First-principles data

## Se$_{7}$TeW$_{4}$ in Pm, no. 6, +0.8% (001) biaxial strain
HSE06@PBE results
calculated band gap: 1.3 eV

## C$_{4}$Hf$_{6}$N$_{3}$Nb in R3m, no. 160
GGA-PBEsol results
calculated band gap: 0.0 eV

## Se$_{3}$TeW$_{2}$ in P3m1, no. 156
HSE06@PBE results
calculated band gap: 1.0 eV

## ZrPCl in P3m1, -1.6% biaxial strain in the (0001) plane
GW (G₀W₀@PBE) results
calculated band gap: 2.2 eV

## barium zirconium titanium oxide (Ba$_{3}$ZrTi$_{2}$O$_{9}$) in Pmm2, no. 25, external pressure of 3 GPa
r²SCAN+rVV10 results
calculated band gap: 2.6 eV

## hafnium titanium tantalum oxide (HfTi$_{2}$TaO$_{8}$) in Pm, no. 6
HSE results
calculated band gap: 0.0 eV

## molybdenum vanadium nitride (MoVN$_{2}$) in P$\bar{6}$m2, no. 187
GGA-PBE results
calculated band gap: 0.0 eV

## AgH4AsO4 in P2/m
PBE0@PBE results
calculated band gap: 3.1 eV

## SnTeO4 in Cmmm, at 5 GPa
PBE0@PBE results
calculated band gap: 2.1 eV

## strontium hafnium tin oxide (Sr$_{2}$HfSnO$_{6}$) in P4/mmm, no. 123
LDA results
calculated band gap: 3.0 eV

## CHf$_{4}$N$_{2}$ in I$\bar{4}$m2, no. 119, -0.75% axial strain in the [110] direction
WC results
calculated band gap: 0.0 eV

## potassium platinum silicide (K$_{2}$PtSi$_{2}$) in P$\bar{3}$m1, no. 164
HSE results
remark: doubtful: the step to a band edge, which was taken from another method's bands, may not hold here
calculated band gap: 0.2 eV

## Ge$_{4}$S$_{2}$SeTe in Pm, no. 6, +2% (001) biaxial strain
rev-vdW-DF2 results
calculated band gap: 0.8 eV

## Al3B5N8 in Pmm2, at 1.5 GPa
rev-vdW-DF2 results
calculated band gap: 3.5 eV

## 4H-Si
GW (G₀W₀@PBE) results
calculated band gap: 1.1 eV
lab value: Si (Fd-3m): band gap = 1.1 eV (bulk)

## AsPTa$_{2}$ in Imm2, no. 44
PBE+SOC results
calculated band gap: 0.0 eV

## CS$_{2}$Sn$_{2}$ in I4/mmm, no. 139
MS2 results
calculated band gap: 0.0 eV

## tetragonal perovskite O$_{3}$PbTi, +0.75% (100) biaxial strain
PBE0 results
calculated band gap: 3.6 eV

## yttrium platinum boride (YPt$_{3}$B) in Pm$\bar{3}$m, no. 221
LDA results
calculated band gap: 0.0 eV

## lithium aluminum iodide (LiAlI$_{4}$) in P$\bar{4}$m2, no. 115
PBE+D3 results
remark: doubtful: it relaxed to a cell whose proportions differ from the given one's by over 8%
calculated band gap: 0.0 eV

## tetragonal ClOY in P4/nmm, no. 129
GW (G₀W₀@PBE) results
calculated band gap: 6.8 eV

## CaSeO4 in I41/a, on the lattice of CaMoO4
HSE06@PBE results
calculated band gap: 5.5 eV

## yttrium lutetium oxide (YLuO$_{3}$) in P3m1, no. 156
HSE06@PBE results
calculated band gap: 6.2 eV

## barium zinc bismuth fluoride (BaZnBiF) in P4/nmm, no. 129
LDA results
calculated band gap: 0.0 eV